Relaxed structures from a DFT study of Be on Ga's site next to a vacancy of Ga in GaAs (F-43m)

They can include metastable forms and reference structures, such as a clean host or a free molecule. Learned potentials proposed many of the starting structures, and made any amorphous part.

A periodic cell (As108BeGa106, charge -3, net moment 1 μB), relaxed in HSE06:
215
Lattice="0 0 -17.0037 17.0042 0 0 0 -17.0043 0" pbc="T T T"
Be -0.001 -16.949 -16.994
Ga 14.222 -2.783 -16.994
As 1.34 -15.651 -15.694
As 15.692 -1.316 -15.695
As 7.076 -15.591 -15.597
As 12.769 -15.584 -15.596
As 4.231 -12.773 -15.601
As 9.923 -12.754 -15.59
As 15.594 -12.764 -15.593
As 1.418 -9.926 -15.594
As 7.083 -9.921 -15.592
As 12.759 -9.918 -15.59
As 4.251 -7.077 -15.595
As 9.925 -7.075 -15.594
As 15.594 -7.076 -15.594
As 1.426 -4.231 -15.597
As 7.08 -4.239 -15.596
As 12.776 -4.227 -15.601
As 4.256 -1.388 -15.609
As 9.916 -1.413 -15.596
Ga 2.788 -16.976 -14.234
Ga 8.495 -16.996 -14.183
Ga 0.04 -14.211 -14.221
Ga 5.663 -14.168 -14.183
Ga 11.346 -14.178 -14.179
Ga 2.841 -11.35 -14.18
Ga 8.502 -11.339 -14.173
Ga 14.184 -11.347 -14.182
Ga 0.006 -8.502 -14.18
Ga 5.666 -8.5 -14.177
Ga 11.34 -8.499 -14.177
Ga 2.829 -5.657 -14.18
Ga 8.498 -5.657 -14.182
Ga 14.177 -5.655 -14.178
Ga 5.65 -2.81 -14.192
Ga 11.345 -2.824 -14.182
Ga 16.99 -2.784 -14.222
Ga 14.219 -0.017 -14.219
As 4.234 -15.591 -12.777
As 9.92 -15.587 -12.756
As 15.595 -15.584 -12.769
As 1.415 -12.765 -12.768
As 7.083 -12.755 -12.753
As 12.758 -12.754 -12.756
As 4.251 -9.921 -12.756
As 9.921 -9.918 -12.755
As 15.591 -9.919 -12.758
As 1.419 -7.083 -12.756
As 7.086 -7.081 -12.758
As 12.759 -7.079 -12.759
As 4.251 -4.243 -12.76
As 9.923 -4.244 -12.762
As 15.599 -4.229 -12.777
As 1.419 -1.409 -12.769
As 7.081 -1.412 -12.76
As 12.773 -1.407 -12.774
Ga 0.006 -16.999 -11.344
Ga 5.651 -17 -11.346
Ga 11.347 -17.002 -11.346
Ga 2.834 -14.177 -11.341
Ga 8.497 -14.176 -11.333
Ga 14.18 -14.178 -11.344
Ga 0.006 -11.346 -11.345
Ga 5.663 -11.343 -11.332
Ga 11.339 -11.341 -11.337
Ga 2.834 -8.506 -11.335
Ga 8.5 -8.502 -11.338
Ga 14.176 -8.5 -11.339
Ga 0.004 -5.65 -11.348
Ga 5.665 -5.662 -11.341
Ga 11.339 -5.662 -11.34
Ga 2.83 -2.821 -11.343
Ga 8.502 -2.827 -11.343
Ga 14.18 -2.825 -11.345
As 1.42 -15.589 -9.914
As 7.074 -15.589 -9.915
As 12.757 -15.588 -9.918
As 4.249 -12.762 -9.912
As 9.918 -12.756 -9.916
As 15.591 -12.756 -9.921
As 1.42 -9.928 -9.915
As 7.085 -9.922 -9.917
As 12.757 -9.919 -9.92
As 4.251 -7.086 -9.92
As 9.922 -7.084 -9.922
As 15.593 -7.078 -9.924
As 1.417 -4.243 -9.919
As 7.087 -4.248 -9.924
As 12.76 -4.245 -9.924
As 4.247 -1.413 -9.916
As 9.921 -1.412 -9.922
As 15.594 -1.414 -9.919
Ga 14.184 -16.997 -8.494
Ga 0.002 -14.172 -8.489
Ga 5.643 -14.195 -8.472
Ga 11.334 -14.177 -8.494
Ga 2.825 -11.357 -8.483
Ga 8.494 -11.347 -8.493
Ga 14.175 -11.341 -8.499
Ga 0.004 -8.501 -8.499
Ga 5.663 -8.509 -8.496
Ga 11.338 -8.503 -8.5
Ga 2.838 -5.659 -8.498
Ga 8.502 -5.667 -8.502
Ga 14.18 -5.659 -8.499
Ga 0.022 -2.81 -8.482
Ga 5.671 -2.831 -8.496
Ga 11.341 -2.828 -8.502
Ga 2.832 0 -8.471
Ga 8.489 -0.006 -8.489
As 9.914 -15.59 -7.073
As 15.6 -15.595 -7.074
As 1.428 -12.781 -7.058
As 7.076 -12.763 -7.076
As 12.755 -12.758 -7.08
As 4.25 -9.929 -7.076
As 9.918 -9.923 -7.083
As 15.594 -9.925 -7.08
As 1.418 -7.078 -7.08
As 7.085 -7.088 -7.085
As 12.757 -7.084 -7.086
As 4.247 -4.244 -7.084
As 9.922 -4.248 -7.088
As 15.593 -4.241 -7.083
As 1.422 -1.411 -7.052
As 7.065 -1.407 -7.067
As 12.757 -1.413 -7.083
As 4.239 -15.598 -7.042
Ga 11.347 -17.001 -5.651
Ga 14.188 -14.171 -5.66
Ga 0.001 -11.363 -5.657
Ga 11.334 -11.345 -5.662
Ga 2.832 -8.505 -5.659
Ga 8.496 -8.509 -5.663
Ga 14.177 -8.504 -5.666
Ga 5.67 -5.655 -5.671
Ga 11.339 -5.664 -5.666
Ga 0.017 -5.641 -5.65
Ga 8.493 -2.831 -5.671
Ga 14.19 -2.813 -5.653
Ga 0.082 -16.914 -5.595
Ga 2.744 -14.27 -5.567
Ga 8.471 -14.196 -5.641
Ga 5.642 -11.371 -5.641
Ga 2.931 -2.756 -5.611
Ga 5.577 -0.086 -5.579
As 9.918 -7.086 -4.251
As 15.594 -7.08 -4.252
As 1.438 -4.211 -4.259
As 12.758 -4.244 -4.253
As 15.606 -1.39 -4.261
As 7.038 -15.598 -4.238
As 12.778 -15.594 -4.233
As 4.238 -12.8 -4.238
As 9.912 -12.763 -4.248
As 15.609 -12.782 -4.226
As 1.421 -9.931 -4.247
As 7.076 -9.929 -4.249
As 12.758 -9.925 -4.249
As 4.248 -7.075 -4.25
As 7.079 -4.24 -4.247
As 9.913 -1.412 -4.248
As 1.572 -15.779 -4.056
As 4.064 -1.264 -4.078
Ga 0.059 -14.283 -2.876
Ga 5.602 -2.75 -2.934
Ga 14.237 -16.98 -2.788
Ga 11.344 -14.177 -2.833
Ga 2.828 -11.378 -2.826
Ga 8.484 -11.356 -2.825
Ga 14.185 -11.355 -2.841
Ga 0.006 -8.506 -2.835
Ga 5.66 -8.503 -2.833
Ga 11.337 -8.507 -2.836
Ga 8.495 -5.657 -2.841
Ga 14.181 -5.658 -2.832
Ga 2.831 -5.638 -2.832
Ga 0.042 -2.773 -2.824
Ga 11.341 -2.821 -2.832
Ga 8.471 0.001 -2.832
Ga 5.568 -14.268 -2.741
As 4.056 -15.766 -1.558
As 9.914 -15.589 -1.42
As 1.421 -12.798 -1.419
As 7.06 -12.778 -1.425
As 12.77 -12.767 -1.414
As 4.247 -9.929 -1.42
As 9.917 -9.927 -1.418
As 15.595 -9.927 -1.418
As 1.42 -7.08 -1.422
As 7.079 -7.076 -1.419
As 12.756 -7.082 -1.42
As 4.253 -4.208 -1.44
As 9.915 -4.241 -1.42
As 15.599 -4.23 -1.429
As 7.045 -1.407 -1.425
As 12.766 -1.409 -1.421
As 15.698 -15.659 -1.339
As 1.253 -1.349 -1.258
Ga 5.596 -16.909 -0.077
Ga 11.345 -16.999 -0.006
Ga 2.88 -14.271 -0.048
Ga 8.492 -14.17 -0.001
Ga 14.226 -14.214 -0.04
Ga 0.021 -11.369 -0.02
Ga 5.66 -11.358 0.002
Ga 11.348 -11.346 -0.006
Ga 2.835 -8.505 -0.006
Ga 8.5 -8.498 -0.005
Ga 14.181 -8.503 -0.007
Ga 0.009 -5.647 -0.009
Ga 5.647 -5.638 -0.02
Ga 11.347 -5.648 -0.006
Ga 2.816 -2.773 -0.042
Ga 8.478 -2.806 -0.025

A periodic cell (As108BeGa106, charge -2, net moment 2 μB), relaxed in HSE06:
215
Lattice="0 0 -17.0037 17.0042 0 0 0 -17.0043 0" pbc="T T T"
Ga 0.047 -5.621 -16.986
Be 2.881 -2.852 -16.986
As 1.511 -4.152 -15.686
As 4.175 -1.508 -15.686
As 1.429 -15.601 -15.603
As 7.062 -15.61 -15.604
As 12.761 -15.589 -15.592
As 4.24 -12.794 -15.627
As 9.913 -12.759 -15.592
As 15.595 -12.76 -15.594
As 1.419 -9.924 -15.596
As 7.077 -9.923 -15.591
As 12.76 -9.917 -15.591
As 4.25 -7.072 -15.592
As 9.915 -7.085 -15.587
As 15.609 -7.067 -15.596
As 12.758 -4.251 -15.587
As 7.075 -4.25 -15.588
As 9.919 -1.419 -15.586
As 15.602 -1.416 -15.594
Ga 0.017 -14.185 -14.187
Ga 5.661 -14.185 -14.186
Ga 11.337 -14.175 -14.175
Ga 2.835 -11.359 -14.195
Ga 8.496 -11.34 -14.174
Ga 14.178 -11.342 -14.177
Ga 0.007 -8.498 -14.176
Ga 5.657 -8.497 -14.179
Ga 11.337 -8.502 -14.174
Ga 8.491 -5.661 -14.177
Ga 14.183 -5.666 -14.172
Ga 2.811 -5.624 -14.214
Ga 0.047 -2.852 -14.217
Ga 5.629 -2.803 -14.214
Ga 11.338 -2.833 -14.17
Ga 2.862 -0.05 -14.226
Ga 8.489 -0.002 -14.178
Ga 14.18 -0.005 -14.177
As 4.243 -15.607 -12.774
As 9.914 -15.59 -12.757
As 15.595 -15.59 -12.757
As 1.421 -12.761 -12.758
As 7.076 -12.759 -12.759
As 12.754 -12.755 -12.757
As 4.247 -9.927 -12.763
As 9.916 -9.92 -12.755
As 15.591 -9.918 -12.758
As 1.425 -7.068 -12.77
As 7.079 -7.084 -12.754
As 12.756 -7.082 -12.756
As 9.915 -4.25 -12.753
As 4.25 -4.246 -12.766
As 15.609 -4.242 -12.771
As 1.422 -1.417 -12.766
As 7.07 -1.422 -12.766
As 12.757 -1.417 -12.751
Ga 2.837 -14.188 -11.343
Ga 8.493 -14.175 -11.336
Ga 14.176 -14.174 -11.34
Ga 0.006 -11.337 -11.34
Ga 5.66 -11.343 -11.336
Ga 11.335 -11.338 -11.338
Ga 2.83 -8.494 -11.344
Ga 8.496 -8.501 -11.337
Ga 14.174 -8.501 -11.337
Ga 0.007 -5.662 -11.34
Ga 5.657 -5.659 -11.341
Ga 11.337 -5.664 -11.336
Ga 2.838 -2.83 -11.344
Ga 8.489 -2.83 -11.341
Ga 14.189 -2.832 -11.342
Ga 0.014 -0.004 -11.339
Ga 5.663 -0.002 -11.341
Ga 11.332 0 -11.333
As 1.42 -15.591 -9.912
As 7.076 -15.589 -9.913
As 12.756 -15.589 -9.919
As 4.248 -12.763 -9.916
As 9.914 -12.754 -9.921
As 15.59 -12.753 -9.922
As 1.422 -9.919 -9.919
As 7.079 -9.919 -9.919
As 12.753 -9.918 -9.921
As 4.247 -7.075 -9.911
As 9.916 -7.083 -9.918
As 15.591 -7.08 -9.92
As 1.42 -4.241 -9.914
As 7.077 -4.247 -9.915
As 12.76 -4.247 -9.921
As 4.247 -1.414 -9.916
As 9.909 -1.417 -9.913
As 15.597 -1.415 -9.914
Ga 14.183 -17 -8.493
Ga 0.001 -14.168 -8.492
Ga 5.649 -14.187 -8.479
Ga 11.335 -14.172 -8.503
Ga 2.828 -11.349 -8.489
Ga 8.494 -11.34 -8.498
Ga 14.173 -11.336 -8.502
Ga 0.006 -8.498 -8.501
Ga 5.66 -8.502 -8.495
Ga 11.335 -8.5 -8.5
Ga 8.496 -5.664 -8.498
Ga 14.178 -5.66 -8.497
Ga 2.835 -5.643 -8.479
Ga 0.019 -2.816 -8.48
Ga 5.66 -2.827 -8.487
Ga 11.339 -2.83 -8.497
Ga 2.839 0 -8.475
Ga 8.486 -0.002 -8.485
As 9.919 -15.588 -7.082
As 15.596 -15.589 -7.075
As 1.425 -12.771 -7.068
As 7.08 -12.757 -7.081
As 12.75 -12.751 -7.087
As 4.248 -9.922 -7.075
As 9.914 -9.917 -7.084
As 15.59 -9.916 -7.086
As 1.421 -7.08 -7.078
As 7.076 -7.079 -7.079
As 12.754 -7.081 -7.084
As 9.913 -4.246 -7.079
As 15.595 -4.244 -7.078
As 1.411 -1.391 -7.05
As 7.062 -1.409 -7.058
As 12.762 -1.417 -7.078
As 4.236 -15.585 -7.048
As 4.239 -4.211 -7.044
Ga 8.494 -14.179 -5.66
Ga 14.178 -14.166 -5.672
Ga 5.649 -11.359 -5.651
Ga 0.001 -11.346 -5.67
Ga 11.335 -11.335 -5.666
Ga 8.493 -8.502 -5.663
Ga 14.176 -8.498 -5.665
Ga 0.017 -5.651 -5.653
Ga 5.661 -5.652 -5.653
Ga 11.337 -5.663 -5.663
Ga 8.484 -2.833 -5.653
Ga 11.34 -0.001 -5.661
Ga 0.072 -16.9 -5.592
Ga 2.739 -14.256 -5.582
Ga 2.837 -8.495 -5.65
Ga 14.197 -2.817 -5.647
Ga 2.853 -2.741 -5.579
Ga 5.606 -0.032 -5.595
As 4.236 -12.789 -4.254
As 9.919 -12.756 -4.25
As 7.079 -15.589 -4.249
As 12.763 -15.59 -4.248
As 15.596 -12.762 -4.249
As 1.42 -9.927 -4.248
As 7.076 -9.925 -4.25
As 12.756 -9.919 -4.249
As 4.243 -7.064 -4.231
As 9.914 -7.081 -4.248
As 15.595 -7.081 -4.249
As 1.429 -4.235 -4.238
As 7.061 -4.234 -4.228
As 12.761 -4.246 -4.25
As 9.917 -1.416 -4.247
As 15.625 -1.396 -4.25
As 1.591 -15.774 -4.063
As 4.16 -1.287 -4.074
Ga 0.072 -14.246 -2.938
Ga 5.608 -14.242 -2.804
Ga 11.34 -14.177 -2.833
Ga 2.839 -11.362 -2.834
Ga 8.486 -11.353 -2.833
Ga 14.182 -11.345 -2.839
Ga 0.014 -8.499 -2.83
Ga 5.663 -8.497 -2.832
Ga 11.332 -8.505 -2.835
Ga 8.489 -5.66 -2.832
Ga 14.18 -5.662 -2.829
Ga 2.862 -5.612 -2.784
Ga 0.048 -2.791 -2.806
Ga 5.598 -2.81 -2.817
Ga 11.337 -2.833 -2.831
Ga 8.483 -0.008 -2.826
Ga 14.194 -0.005 -2.829
As 4.162 -15.761 -1.545
As 9.917 -15.591 -1.418
As 15.625 -15.588 -1.438
As 1.411 -12.787 -1.443
As 7.062 -12.779 -1.425
As 12.762 -12.76 -1.417
As 4.247 -9.922 -1.42
As 9.909 -9.925 -1.417
As 15.597 -9.924 -1.419
As 1.422 -7.072 -1.417
As 7.07 -7.072 -1.412
As 12.757 -7.088 -1.417
As 9.919 -4.252 -1.415
As 15.602 -4.244 -1.419
As 7.078 -1.426 -1.409
As 12.757 -1.417 -1.417
As 4.175 -4.152 -1.327
As 1.492 -1.584 -1.25
Ga 2.852 -14.258 -0.092
Ga 8.484 -14.185 -0.002
Ga 14.197 -14.192 -0.017
Ga 0.019 -11.358 -0.018
Ga 5.66 -11.351 -0.007
Ga 11.339 -11.342 -0.004
Ga 2.838 -8.494 -0.004
Ga 8.489 -8.497 -0.004
Ga 14.189 -8.497 -0.002
Ga 11.338 -5.668 -0.001
Ga 5.629 -5.624 -0.031
Ga 8.493 -2.833 -0.001
Ga 14.183 -2.832 -0.002
Ga 0.048 -0.029 -0.044
Ga 5.599 -0.019 -0.024
Ga 11.337 -0.003 -0.001

A periodic cell (As108BeGa106, charge -1, net moment 3 μB), relaxed in HSE06:
215
Lattice="0 0 -17.0037 17.0042 0 0 0 -17.0043 0" pbc="T T T"
Ga 5.608 -0.069 -16.983
As 1.513 -4.165 -15.68
As 4.128 -1.566 -15.71
As 1.42 -15.616 -15.6
As 7.059 -15.615 -15.593
As 12.756 -15.591 -15.589
As 4.247 -12.759 -15.591
As 9.912 -12.76 -15.589
As 15.591 -12.757 -15.589
As 1.419 -9.914 -15.591
As 7.082 -9.918 -15.588
As 12.762 -9.912 -15.589
As 4.252 -7.075 -15.586
As 9.92 -7.081 -15.588
As 15.617 -7.045 -15.606
As 7.076 -4.251 -15.583
As 12.772 -4.243 -15.606
As 9.92 -1.419 -15.59
As 15.595 -1.423 -15.597
Ga 0.007 -14.189 -14.184
Ga 5.663 -14.182 -14.175
Ga 11.338 -14.175 -14.174
Ga 2.833 -11.337 -14.175
Ga 8.5 -11.337 -14.173
Ga 14.176 -11.336 -14.173
Ga 0.004 -8.483 -14.184
Ga 5.663 -8.495 -14.175
Ga 11.339 -8.499 -14.173
Ga 8.498 -5.663 -14.174
Ga 14.18 -5.661 -14.182
Ga 2.818 -5.624 -14.211
Ga 0.05 -2.839 -14.219
Ga 5.619 -2.81 -14.219
Ga 11.347 -2.837 -14.183
Ga 2.855 -0.069 -14.23
Ga 8.495 -0.007 -14.174
Ga 14.181 -0.01 -14.18
As 4.245 -15.615 -12.779
As 9.917 -15.591 -12.756
As 15.589 -15.592 -12.757
As 1.416 -12.76 -12.761
As 7.081 -12.758 -12.757
As 12.755 -12.753 -12.755
As 4.25 -9.918 -12.756
As 9.92 -9.919 -12.755
As 15.593 -9.911 -12.76
As 1.421 -7.067 -12.769
As 7.085 -7.084 -12.753
As 12.759 -7.079 -12.758
As 4.255 -4.251 -12.762
As 9.923 -4.249 -12.759
As 15.609 -4.246 -12.776
As 1.421 -1.418 -12.759
As 7.069 -1.424 -12.769
As 12.757 -1.418 -12.758
Ga 2.83 -14.189 -11.35
Ga 8.5 -14.173 -11.338
Ga 14.173 -14.174 -11.338
Ga 0.003 -11.337 -11.339
Ga 5.665 -11.337 -11.338
Ga 11.338 -11.336 -11.337
Ga 2.834 -8.49 -11.346
Ga 8.501 -8.5 -11.337
Ga 14.175 -8.497 -11.337
Ga 0.005 -5.661 -11.342
Ga 5.664 -5.663 -11.34
Ga 11.34 -5.663 -11.337
Ga 2.836 -2.839 -11.344
Ga 8.494 -2.836 -11.344
Ga 14.187 -2.831 -11.347
Ga 0.004 -0.005 -11.339
Ga 5.664 -0.007 -11.343
Ga 11.338 -0.005 -11.337
As 1.418 -15.592 -9.918
As 7.082 -15.591 -9.921
As 12.755 -15.591 -9.918
As 4.249 -12.76 -9.926
As 9.919 -12.754 -9.919
As 15.591 -12.757 -9.917
As 1.417 -9.91 -9.923
As 7.083 -9.919 -9.919
As 12.755 -9.917 -9.92
As 4.25 -7.081 -9.918
As 9.92 -7.082 -9.918
As 15.59 -7.079 -9.919
As 1.418 -4.249 -9.917
As 7.079 -4.249 -9.915
As 12.762 -4.249 -9.922
As 4.248 -1.419 -9.919
As 9.919 -1.422 -9.919
As 15.592 -1.418 -9.916
Ga -0.001 -14.182 -8.492
Ga 5.664 -14.175 -8.5
Ga 11.337 -14.173 -8.501
Ga 2.831 -11.333 -8.504
Ga 8.501 -11.336 -8.501
Ga 14.173 -11.336 -8.501
Ga 0.005 -8.491 -8.494
Ga 5.665 -8.499 -8.499
Ga 11.339 -8.498 -8.5
Ga 2.834 -5.665 -8.494
Ga 8.501 -5.663 -8.498
Ga 14.18 -5.658 -8.493
Ga 0.004 -2.835 -8.49
Ga 5.655 -2.837 -8.491
Ga 11.347 -2.83 -8.491
Ga 2.829 -0.01 -8.494
Ga 8.501 -0.005 -8.501
Ga 14.173 -0.003 -8.494
As 4.249 -15.591 -7.082
As 9.92 -15.591 -7.083
As 15.595 -15.605 -7.067
As 1.417 -12.752 -7.085
As 7.083 -12.753 -7.084
As 12.755 -12.755 -7.083
As 4.249 -9.912 -7.076
As 9.919 -9.917 -7.083
As 15.588 -9.915 -7.084
As 1.413 -7.069 -7.07
As 7.081 -7.079 -7.079
As 12.755 -7.08 -7.083
As 4.232 -4.243 -7.066
As 9.916 -4.249 -7.076
As 15.593 -4.249 -7.07
As 1.416 -1.419 -7.072
As 7.08 -1.418 -7.081
As 12.773 -1.425 -7.066
Ga 2.829 -14.175 -5.663
Ga 8.5 -14.174 -5.665
Ga 14.173 -14.179 -5.666
Ga 0.001 -11.334 -5.666
Ga 5.665 -11.336 -5.662
Ga 11.337 -11.336 -5.665
Ga 2.831 -8.482 -5.653
Ga 8.501 -8.498 -5.663
Ga 14.177 -8.492 -5.661
Ga 5.656 -5.661 -5.658
Ga 11.345 -5.658 -5.658
Ga 8.491 -2.831 -5.652
Ga 5.658 -0.01 -5.657
Ga 11.344 -0.003 -5.665
Ga 0.028 -5.63 -5.626
Ga 2.79 -2.857 -5.619
Ga 14.218 -2.811 -5.62
Ga 16.984 -0.044 -5.623
As 1.415 -15.595 -4.252
As 15.588 -12.754 -4.25
As 12.754 -9.915 -4.25
As 7.081 -15.592 -4.249
As 12.771 -15.605 -4.243
As 4.249 -12.757 -4.247
As 9.922 -12.757 -4.248
As 1.417 -9.915 -4.248
As 7.079 -9.911 -4.245
As 9.919 -7.079 -4.248
As 15.589 -7.073 -4.249
As 4.232 -7.045 -4.222
As 1.321 -4.162 -4.16
As 7.062 -4.246 -4.229
As 12.768 -4.249 -4.245
As 4.241 -1.423 -4.243
As 9.922 -1.418 -4.246
As 15.692 -1.509 -4.146
Ga 14.215 -0.044 -2.855
Ga 0.001 -14.181 -2.833
Ga 5.654 -14.189 -2.827
Ga 11.346 -14.182 -2.835
Ga 2.833 -11.336 -2.831
Ga 8.499 -11.337 -2.831
Ga 14.173 -11.334 -2.833
Ga 0 -8.488 -2.834
Ga 5.654 -8.483 -2.83
Ga 11.344 -8.491 -2.83
Ga 8.496 -5.661 -2.829
Ga 2.789 -5.583 -2.813
Ga 14.212 -5.63 -2.806
Be 16.991 -2.881 -2.848
Ga 5.619 -2.839 -2.784
Ga 11.348 -2.835 -2.83
Ga 2.801 -0.04 -2.81
Ga 8.499 -0.005 -2.831
As 1.253 -1.474 -1.582
As 15.678 -4.162 -1.513
As 4.238 -15.616 -1.414
As 9.921 -15.592 -1.416
As 15.587 -15.595 -1.42
As 1.417 -12.757 -1.417
As 7.077 -12.76 -1.418
As 12.753 -12.752 -1.417
As 4.247 -9.914 -1.415
As 9.915 -9.91 -1.417
As 15.591 -9.915 -1.417
As 1.416 -7.071 -1.419
As 7.069 -7.067 -1.413
As 12.768 -7.069 -1.421
As 9.921 -4.249 -1.416
As 7.08 -1.418 -1.413
As 12.767 -1.419 -1.418
As 4.157 -4.165 -1.321
Ga 2.831 -14.187 -0.003
Ga 8.488 -14.189 -0.004
Ga 14.175 -14.175 -0.005
Ga 0.003 -11.336 -0.002
Ga 5.663 -11.337 -0.001
Ga 11.334 -11.333 -0.003
Ga 2.832 -8.484 -0.002
Ga 8.492 -8.49 0
Ga 14.186 -8.482 -0.004
Ga 11.344 -5.665 0
Ga 0.021 -5.584 -0.045
Ga 5.627 -5.624 -0.016
Ga 14.219 -2.857 -0.045
Ga 8.494 -2.839 0.001
Ga 0.024 -0.04 -0.034
Ga 11.345 -0.01 -0.005
